{"compound": "bare monoclinic ZrO2(-111)", "system": "Cl atom (bonded to 2 Zr of the surface) of reacted WCl6 (split into Cl5W (on O and Zr) and Cl (on Zr)), coverage 0.75 per nm²", "method": "r2SCAN on r2SCAN+rVV10 geometries", "remark": "other products may be lower", "ground-state Bader charge of Cl [e]": -0.71, "Bader charge of Cl with the core hole (hole charge included) [e]": 0.01, "Bader electron gain ΔN of the adsorbate in response to core ionization (overestimates the transferred charge)": 0.21}
{"compound": "amorphous indium gallium magnesium oxide (In:Ga:Mg = 1:1:1 in atomic ratio) with interstitial hydrogen", "system": "N = 154 atoms, sample 2, E_F − E_CBM = 0, with respect to ½H2", "method": "HSE06 hybrid DFT", "remark": "a learned potential made the glass; not checked against measurements", "site-minimum formation energy, charge +1 [eV]": -0.48, "formation energy at the most stable site in charge state -1 (hydride only at charge -1) [eV]": 0.50}
{"compound": "amorphous In-Ga-Zn oxide (In:Ga:Zn = 3:1:1)", "system": "O atom (bonded to 2 In and 2 Zn; 3.98 Å from the defect) at interstitial H (charge -1; as H on metal; nearest metals In at 1.9 Å, In at 1.9 Å, Ga at 3.2 Å, Ga at 3.3 Å and Ga at 3.3 Å)", "method": "LAK on r2SCAN geometries", "remark": "such values missed their lab check; a learned potential made the glass; usually not the lowest form at this charge", "¹⁷O NMR quadrupolar coupling parameter C_Q [MHz]": 2.61}
{"compound": "monoclinic Ga2O3", "system": "C_O-Fe_Ga complex, charge +1, spin 2, on the Ga site with 6 O at a mean 2.00 Å and the O site with 3 Ga at a mean 1.87 Å, about Cs symmetry, nucleus: Ga with 6 O at 1.93 to 2.08 Å, 3.08 Å from the atom with the most spin, mean of 2 alike", "method": "HSE06 hybrid DFT", "remark": "may be spin-contaminated", "⁶⁹Ga quadrupolar coupling constant C_Q [MHz]": 12.0, "η": 0.13, "net unpaired spin inside the atomic Voronoi polyhedron [electrons]": 0.003, "atomic s spin population ρ_s (PAW sphere) [electrons]": 0.001, "integrated p spin density inside the atomic PAW sphere [electrons]": 0.002, "d-orbital spin population in the atom's PAW sphere [electrons]": 0.001}
{"compound": "Mo thermal ALD on Mo(110) with Mo(C6H6)2 as the precursor and H2 as the co-reactant", "system": "doses: 10 Pa for 2 s then 100 Pa for 10 s, with 5 s purges", "method": "a mean-field microkinetic model on rev-vdW-DF2 (worse than guessing on published processes)", "remark": "this model missed its lab check; the model has no sink for the precursor's carbon, so any that stays limits growth; no growth of Mo, with solid MoC favoured; that may be false, as this functional puts deposition too far uphill", "net Mo loading per cycle at T = 200 °C [atoms/nm²]": 0.00}
{"compound": "monoclinic HfO2", "space_group": "P2_1/c, No. 14", "system": "W_Hf-H_i complex, M_tot = 2 μ_B at q = +1, M_tot = 1 μ_B at q = 0, metastable state at q = +1", "method": "DD-r2SCAN", "remark": "the host also self-traps holes; such values missed their lab check", "vertical emission energy for radiative capture of a hole by the defect in charge state 0 [eV]": 0.85, "vertical valence-band-to-defect transition energy, initial charge +1 [eV]": 6.39}
{"compound": "uncovered (110) face of tungsten", "system": "band of the antisymmetric C-H stretch of CH3 bonded to C (the lower in wavenumber of 2 such; 2 modes per cell) at the reacting site after the step Ru(dmbd)(CO)3 → Ru(dmbd)(CO)2* + CO* (dmbd = 2,3-dimethylbutadiene), cell covering 1.1 square nanometres", "method": "DFT (PBEsol)", "remark": "such values missed their lab check in r2SCAN+rVV10; the product may have lower forms", "harmonic vibrational frequency (intensity-weighted average) [cm^-1]": 2974}
{"compound": "an O vacancy with added H and OH near the interface of nitrided SiO2 on the polar faces of 4H-SiC", "system": "0.9 Å into the amorphous SiO2 from interface 1, the Si face, (0001), of 4H-SiC against nitrided SiO2", "method": "HISS", "remark": "one site in one model; a metastable level in HSE06; a lower structure may be missing; its rebonding leaves an atom further out short of a bond; the defect moves or rebonds away from this site; the same calculation in HSE06 missed its lab check", "+2/+1 trap level above the valence band edge of 4H-SiC [eV]": 2.79}
{"compound": "gaseous SiMe3(OCH2CF3)", "system": "name: trimethyl(2,2,2-trifluoroethoxy)silane", "method": "binary-encounter-Bethe (BEB) theory on G0W0 levels//ωB97X-D3(BJ)", "remark": "this method missed its lab check", "maximum of the total ionization cross section σ_ion(E) for electron collisions [Å²]": 21.1}
{"compound": "amorphous InGaZnO4 generated with a cooling rate of 3 K/ps", "system": "O atom (bonded to 2 In and 2 Zn; to 3 In and 1 Zn without the defect; 2.64 Å from the defect) at interstitial H (charge +1; as a hydroxyl; nearest metals Ga at 2.4 Å, Zn at 2.5 Å, In at 2.9 Å, Zn at 3.0 Å and Ga at 3.3 Å)", "method": "r2SCAN meta-GGA", "remark": "not checked against measurements; a learned potential made the glass; without the cell's charged background, about 0.2 eV higher per unit of positive charge; with the core hole its sign may differ", "initial-state O 1s core-level binding energy shift relative to the O average in the defect-free film [eV]": -0.55, "initial-state O 1s core-level binding energy shift relative to the same atom in the defect-free structure [eV]": 0.07}
{"compound": "amorphous In-Zn oxide (In:Zn = 2:1)", "system": "In atom (with a share of the trapped electrons; neighbours O at 2.13, 2.18, 2.20 and 2.23 Å; nearest metal In at 2.85 Å; 1.86 Å from the defect) at an O vacancy holding one H (charge -1; as H on metal; the missing O was bonded to 3 In; nearest metals In at 1.9 Å, In at 2.0 Å, In at 2.7 Å, Zn at 3.0 Å and Zn at 3.1 Å)", "method": "LAK ΔSCF on r2SCAN geometries", "remark": "not checked against measurements; a learned potential made the glass; it may ionize in a larger cell; metals trap two of the electrons, and in HSE06 such forms are almost never as stable as charge +1; without the cell's charged background, about 0.2 eV higher per unit of positive charge", "In 3d binding energy relative to the average for indium in the defect-free film [eV]": -0.48}
{"compound": "orthorhombic Ni2Si", "space_group": "Pnma, No. 62", "system": "isostructural with Co2Si, axes chosen so that b < a < c, pulled parallel to [001], only the axial stress nonzero", "method": "RPBE", "tensile stress (true) at 11.2% extension [GPa]": 10.8, "tensile stress (true) at 12.5% extension [GPa]": 11.0, "tensile stress (true) at 15% extension [GPa]": 11.9, "tensile stress (true) at 17.5% extension [GPa]": 12.6, "tensile stress (true) at 18.8% extension [GPa]": 12.9, "tensile stress (true) at 20% extension [GPa]": 13.0}
{"compound": "2H-MoTe2 (P63/mmc) with Nb on 2% of the Mo sites (2.6×10²⁰ cm⁻³)", "system": "bulk layered crystal, periodic array of neutral dopants, at the undoped r2SCAN+rVV10 lattice, no spin-orbit coupling", "method": "r2SCAN on r2SCAN+rVV10 geometries", "remark": "the same calculation in HSE06 missed its lab check; the sampled k-points may miss some valleys", "Drude effective mass of the pure host with as many valence-band holes on a homogeneous negative background [m0]": 1.31, "unscreened Drude plasma frequency of the pure host with equivalent jellium-compensated hole doping [eV]": 0.523}
{"compound": "in-plane migration of the substitutional In plus Ni-site vacancy pair along the Σ3 (111)[1-10] symmetric tilt boundary of NiAl with the CsCl structure", "method": "r2SCAN meta-GGA", "remark": "not checked against measurements; a lower path may exist", "migration energy barrier in the [1-10] direction [eV]": 3.00, "migration energy barrier in the [11-2] direction [eV]": 3.00, "lowest activation energy for migration along the boundary minus that in the bulk [eV]": 0.26, "migration barrier in the easiest direction minus the bulk's, plus the segregation energy [eV]": -1.46}
{"compound": "α-cristobalite SiO2(101) with a single-silanol surface concentration of 4.9 × 10¹⁴ cm⁻²", "system": "reaction Y-O-H* + TiCl4 → Y-O-TiCl3* + HCl (next cycle's ligand exchange; following O-H* + YCp3 → O-Y(C5H5)2* + CpH and then O-Y(C5H5)2* + H2O → O-Y(C5H5)(OH)* + CpH and then O-Y(C5H5)(OH)* + H2O → O-Y(OH)2* + CpH; the grafted Y is bonded to three O and one OH of the surface), calculated in a cell of 1.63 square nanometers", "method": "rev-vdW-DF2//r2SCAN+rVV10", "remark": "r2SCAN+rVV10 missed its lab check on barriers; a surface group had already gained or lost an atom, unlike in the equation; the starting fragment isn't quite the equation's", "E_act (adsorbed reactants → TS) [eV]": 0.74, "E_TS relative to the separated reactants [eV]": -1.04, "reverse activation energy relative to the adsorbed products [eV]": 0.26, "overall barrier E_b (biggest climb from any state to a downstream state, up to and including desorption) [eV]": 0.90}
{"compound": "amorphous In-Ga-Zn oxide (In:Ga:Zn = 2:1:3)", "system": "O atom (bonded to 3 Zn; 3.31 Å from the defect) at an O vacancy with one H 3.6 Å away (charge -1; as H on metal; the missing O was bonded to 1 In, 2 Ga and 1 Zn; the metals nearest to the vacant site are Ga at 1.3 Å, In at 1.7 Å, Zn at 2.7 Å, Ga at 3.1 Å and Zn at 3.3 Å)", "method": "r2SCAN meta-GGA", "remark": "such values missed their lab check; a learned potential made the glass; metals trap two of the electrons, and in HSE06 such forms are almost never as stable as charge +1; the sign means little, as η is near 1", "¹⁷O NMR quadrupolar coupling parameter C_Q [MHz]": 2.21, "quadrupole asymmetry parameter η": 0.97}
{"compound": "clean Al(111) single-crystal surface", "system": "ordered monolayer of the carboxylic acid C12H22O2 (R-COOH → RCOO* + ½ H2, R = undec-10-enyl), areal density 3.63 nm⁻², 1-molecule supercell", "method": "BEEF-vdW on rev-vdW-DF2 geometries", "remark": "not checked against measurements; a thicker slab binds a little more weakly", "monolayer formation energy per molecule from the uncoated substrate and the vapor (negative values favorable) [eV]": -2.31}
{"compound": "H12Si108 model of a-Si:H with 10% H", "system": "reaction Si-Si + CH3OH → Si-OCH3 + H-Si of one molecule with one Si-Si bond, at one 2.36 Å bond picked as typical, with the attacked Si bonded to 4 Si, and the leaving Si to 4 Si at angles of 88°, 102° and 111° to the bond, with the molecule beside it, before it reacts", "method": "r2SCAN+rVV10", "remark": "a learned potential made the glass", "r(Si_attacked···Si_leaving) [Å]": 2.37, "r(Si_attacked–O_molecule) [Å]": 5.62, "distance between the O of the molecule and the transferred H [Å]": 0.97, "Si(leaving)–H(transferred) distance [Å]": 6.23}
{"compound": "Nb2O5 with an amorphous structure", "system": "reaction Nb-O + H2S → Nb-SH + H-O of one molecule with one Nb-O bond, product of attack on a representative 1.86 Å Nb–O bond, attacked Nb initially coordinated by 6 O, leaving O by 2 Nb at 145° to that bond", "method": "r2SCAN+rVV10", "remark": "a learned potential made the glass; other bonds change too; the molecule splits at another bond first", "interatomic distance from the attacked Nb center to the leaving-group O [Å]": 3.18, "r(Nb_attacked–S_molecule) [Å]": 2.44, "distance between the S of the molecule and the transferred H [Å]": 3.83, "O(leaving)–H(transferred) distance [Å]": 0.97}
{"compound": "amorphous oxide of Ga and Zn in the atomic ratio 5:1", "system": "Zn atom (bonded to 4 O; 3.07 Å from the defect) at interstitial H (charge +1; as a hydroxyl; nearest metals Ga at 2.3 Å, Ga at 2.5 Å, Zn at 2.6 Å, Ga at 2.6 Å and Zn at 3.1 Å)", "method": "HSE06 on r2SCAN geometries", "remark": "such values missed their lab check; a learned potential made the glass", "zinc-67 quadrupolar coupling C_Q [MHz]": -12.1}
{"compound": "wurtzite AlN", "space_group": "P63mc", "system": "Hf on Al's site next to a vacancy of N, charge +1, spin 1/2, about Cs symmetry, nucleus: Al with 3 N at 1.88 to 1.91 Å, 3.01 Å from the atom with the most spin, mean of 2 alike", "method": "HSE06 hybrid DFT", "²⁷Al nuclear quadrupole coupling constant (NQCC) [MHz]": 7.62, "η": 0.71, "net unpaired spin inside the atomic Voronoi polyhedron [electrons]": 0.151, "atomic s spin population ρ_s (PAW sphere) [electrons]": 0.016, "integrated p spin density inside the atomic PAW sphere [electrons]": 0.031, "d-orbital spin population in the atom's PAW sphere [electrons]": 0.006}
{"compound": "(2×1)-reconstructed Si(100) surface with each dimer capped by one NH2 and one H and all NH2 on the same side of the row", "system": "band of the Si-N stretch of NH2 bonded to Si (3 modes per cell) at the reacting site before the step N-H* + SiMe3(NMe2) → N-SiMe3* + HNMe2, cell covering 1.2 square nanometres", "method": "rev-vdW-DF2", "harmonic vibrational frequency (intensity-weighted average) [cm^-1]": 784}
{"compound": "Sc-doped polar orthorhombic ZrO2 (Pca2₁) with Sc on 12.5% of cation sites and charge-compensating vacancies on 3.12% of O sites", "system": "epitaxially strained to the (111) plane of the polar phase at 0% biaxial strain, in its own lowest-energy orientation, single Zr28Sc4O62 SQS", "method": "r2SCAN meta-GGA", "remark": "not checked against measurements; the best-oriented polar phase is strongly distorted", "pseudocubic short-axis length [Å]": 5.075, "intermediate pseudo-cubic cell parameter [Å]": 5.120, "pseudocubic long-axis length [Å]": 5.249}
{"compound": "hydroxylated α-Al2O3(0001) (15.3 bridging OH/nm²)", "system": "C atom (in a molecule with no bond to the surface; bonded to 2 H and 2 C; one of 2 alike) of intact adsorbed BuOH, adsorption density 0.73 nm⁻²", "method": "r2SCAN ΔSCF on r2SCAN+rVV10 geometries", "binding energy E_b of the carbon 1s level with respect to the vacuum level of the surface without adsorbates (calibrated to one measured line) [eV]": 289.55}
{"compound": "WSe2, 6 layers, AbA CaC AbA BcB AbA BcB stacking", "system": "site order: bottom to top, uppercase = anion", "method": "r2SCAN+rVV10", "lattice const. (fixed to the 1L value) [Å]": 3.303, "ΔV (top vacuum − bottom vacuum) [mV]": -48.9, "out-of-plane 2D polarization (positive upward) [pC/m]": -0.433}
{"compound": "PSG with a cation fraction P/(P + Si) of 1/9 (model Si32P4O74)", "system": "one NO molecule, at one cell's bottleneck, in a ring of 6 Si, 2 P and 8 O atoms, centred 1.5 Å from the nearest atom of the undisturbed glass, closest contact N to O 2.16 Å", "method": "r2SCAN+rVV10", "remark": "not checked against measurements; the glass is a bond-switching model; the search can miss sites where the gas takes an electron or reacts", "permeation activation energy E_P (maximum along the most favorable pathway through the glass, measured from the free gas) [eV]": 0.76, "diffusion activation energy E_D (maximum along the most favourable pathway through the glass, measured from the most stable site) [eV]": 1.11, "zero-point vibrational energy correction to the permeation barrier height [eV]": 0.05}
{"compound": "the aqueous cleavage of the Ge-Si bond of GeH(OH)2-SiH3 (a cluster model of SiGe) by HF2⁻ with NH4⁺", "system": "3 further explicit waters, etchant at 1 mol/L, its parts already together, associative path", "method": "LC-ωPBE-D3(BJ)/SMD//B3LYP-D4", "remark": "this method missed its lab check; no saddle was found, so a constrained structure stands in for it", "ΔG_TS1 relative to the sum of the isolated reactants (Ge–F bond making, T = 25 °C) [kJ/mol]": 54.3}
{"compound": "reaction Hf(MeCp)* + H* → Hf* + MeCpH* on Si-terminated HfSi(210) (axes b < c < a)", "system": "MeCpH: 1-methylcyclopentadiene", "method": "r2SCAN+rVV10//rev-vdW-DF2", "remark": "the same calculation in rev-vdW-DF2 missed its lab check; only an estimate, as no saddle converged", "E_a relative to separately adsorbed reactants [eV]": 3.18}
{"compound": "Ti(CH3) on Al-terminated Al3Ti(110) with 5.7 preadsorbed Al(CH3) per nm²", "system": "1.4 nm² of surface per periodic cell", "method": "optB88-vdW//rev-vdW-DF2", "remark": "the same calculation in rev-vdW-DF2 missed its lab check on clean surfaces; the layer has a lower arrangement that the search missed; the search may have missed a lower arrangement of the layer", "formation energy relative to Ti(s), CH4(g) and H2(g) [eV]": 0.13, "adsorption energy difference from the bare surface (positive if weaker) [eV]": -0.57}
{"compound": "glassy In2O3", "system": "O atom (bonded to 4 In; 3.22 Å from the defect) at an O vacancy holding two H (charge +2; as one H on metal and a hydroxyl; the missing O was bonded to 3 In; nearest metals In at 2.2 Å, In at 2.3 Å, In at 2.4 Å, In at 3.2 Å and In at 3.2 Å)", "method": "HSE06 on r2SCAN geometries", "remark": "such values missed their lab check; a learned potential made the glass", "¹⁷O NMR quadrupolar coupling parameter C_Q [MHz]": 1.87}
{"compound": "aqueous HF/H3O⁺ cleavage of the Ge–Ge bond in GeH(GeH3)(OH)–GeH3, a cluster model for germanium", "system": "with 3 extra water molecules treated explicitly, 1 mol L⁻¹ preassembled etchant, via an associative pathway", "method": "ωB97M-V/C-PCM//B3LYP-D4", "remark": "this method missed its lab check; ωB97M-V's barriers for Ge and SiGe are far above those from measured etch rates", "free energy of activation ΔG_act (25 °C, max. rise from reactants or any prior minimum) [kJ/mol]": 169.4, "log₁₀(k_TST/s⁻¹) per bond (25 °C, [preassociated etchant] = 1 M)": -16.9}
{"compound": "rutile GeO2 with 5.6 substitutions per nm² (2 Cl for one O) on its originally clean (110) facet", "system": "removal of one surface atom as GeCl4(g), simulation cell with a 1.07 nm² cross-section parallel to the surface", "method": "rev-vdW-DF2//r2SCAN+rVV10", "remark": "not checked against measurements; a rebuilt layer, which a real surface needn't reach; an upper bound; sensitive to the slab's thickness", "energy of removal at the most favourable site found, using surface ligands where any are needed [eV]": 0.90}